## SiN:H (Si-rich, amorphous, H content 13 at.%, model Si52N56H16), one triplet O2 molecule
rev-vdW-DF2 on r²SCAN+rVV10 geometries results
remark: not checked against measurements; the glass is a bond-switching model; the search can miss sites where the gas takes an electron or reacts
energy of solution at the energetically preferred site (w.r.t. the free gas, negative means bound, median of 5 model cells): -0.12 eV

## vitreous CaMgSi2O6, one H2O molecule
r²SCAN+rVV10 results
remark: not checked against measurements; a learned potential made the glass; for the intact gas, which may also react with the glass
energy of solution at the energetically preferred site (w.r.t. the free gas, negative means bound, median of 5 model cells): -1.28 eV
solution energy E_sol including ZPE at the lowest-energy site (vs. the free gas, negative = bound, median of 5 cells): -1.18 eV